According to r2SCAN+rVV10//rev-vdW-DF2, CH3CHI adsorbed on Mo(110) precovered with 8.9 Cl per nm² (1.12 nm² cell) (remark: the same calculation in rev-vdW-DF2 missed its lab check on clean surfaces; the layer rearranges into a higher form than its reference, and a lower one may exist) has a formation energy (against CH4(g), HI(g) and H2(g)) of 2.61 eV.
According to HSE06 ΔSCF on r2SCAN+rVV10 geometries, a C atom (bonded to 3 H and C; one of 6 alike) of intact adsorbed 2,2,6,6-tetramethyl-3,5-heptanedione (enol) on OH-terminated amorphous Al2O3 (7.2 OH nm⁻²) (0.45 nm⁻² coverage) (remark: not checked against measurements; one small patch, and a learned potential made the glass; the surface is metastable, as it has a lower form) has a core-level C 1s binding-energy shift (relative to C bonded to 3 H and C in gaseous Hthd, a mean over 6 such atoms) of -0.28 eV.